Calculated properties

| Crystal | Space group | System | Theory | Remark | Result |
|---|---|---|---|---|---|
| lanthanum ditelluride | No. 12 | - | r²SCAN | - | Wulff shape elongation 1.14; Wulff shape flatness 1.12; mean surface energy of the equilibrium morphology 0.354 J/m^2; formation energy of a 5-nanometer particle -1.425 eV atom⁻¹; ECS sphericity 0.86 |
| RaMg$_7$Zn$_{24}$O$_{32}$ | No. 1 | - | r²SCANh | - | atomic volume 12 A^3/atom |
| cesium triborate (100) surface | No. 19 | - | r²SCAN | - | surface energy γ 0.3 J/m^2 |
| Fe$_{31}$Cu | No. 225 | - | r²SCAN | - | atomic volume 12 A^3/atom |
| ZnIn4P4S | R3m | interstitial Al | r²SCAN, against HSE06's band edges | - | ionisation energy of the defect's deepest level with respect to the closer band edge 0.48 eV |
| Mn4GeP | Pnma | (114) surface | r²SCAN | - | r²SCAN adsorption energy of H -0.88 eV; r²SCAN adsorption energy of N -0.96 eV; E$_{ads}$(H) − E$_{ads}$(N) (r2SCAN) 0.079 eV |
| Rh$_2$Pt | No. 62 | - | r²SCAN | - | total magnetic moment per atom 0.0 μB/atom |
| ordered GaTe$_{0.25}$Se$_{0.75}$ | No. 186 | - | r²SCAN+rVV10 | - | E$_f$ -0.6 eV atom⁻¹ |
| CsCl-type VTc | - | - | revTPSS | - | theoretical electronic band gap 0.0 eV |
| Ni$_3$Cu$_2$Al | No. 164 | - | PBEsol | - | shear modulus 79 GPa; Young modulus 208 GPa |
| Ba$_2$TiSi$_2$O$_8$ (210) surface | No. 100 | - | HSE06, as a correction to r²SCAN | from the mean of two faces 2.0 eV apart; about 0.8 eV less on a face of like energy; a learned potential puts a cut that couldn't be used 0.43 J/m² lower | depth of the HSE06 conduction band minimum below the vacuum level 1.57 eV; HSE06-calculated ionization energy (IE) 7.42 eV |
| LaNi$_5$Ge$_3$ | No. 63 | - | r²SCAN | - | atomic volume 15 A^3/atom |
| BaHgSnS4 | Ama2 | - | r²SCAN+rVV10 | - | E$_f$ -1.0 eV atom⁻¹ |
| La$_4$PtSe$_3$ | No. 65 | - | r²SCAN+rVV10 | - | total magnetic moment per atom 0.0 μB/atom |
| Pt$_8$Al (110) surface | No. 139 | - | r²SCAN | - | workfunction 5.5 eV |
| Nb$_{15}$CoB$_{16}$ | No. 35 | - | r²SCAN | - | total magnetic moment per atom 0.0 μB/atom |